Calculated properties

ordered Mg0.5Zn0.5Hf1.5Zr0.5 (space group I4/mmm) / DFT (PBEsol) / energy of formation -0.06 eV/atom
MoTlOCl4 (space group C2) / HSE06 hybrid DFT (remark: doubtful: it includes the strain energy of another functional's geometry) / energy of formation -1.23 eV/atom
titanium tantalum niobium nitride (TiTa2Nb3N6) (space group P3m1) / HSE06 hybrid DFT / energy of formation -1.32 eV/atom
Zr6C2O (space group P-31m) / MACE-MPA-0 (machine-learned potential) / energy of formation -1.05 eV/atom
CaScSeS (space group R3m) / r2SCAN meta-GGA / energy of formation -2.15 eV/atom
Nb5Au intermetallic (space group P4/mmm) / PET-OMat-S (machine-learned potential) / energy of formation -0.03 eV/atom
Ag3Cu intermetallic (space group P63/mmc) / WC / energy of formation 0.09 eV/atom
Lu4CNO2 (space group I4/mmm) / MACE-MPA-0 (machine-learned potential) / energy of formation -2.22 eV/atom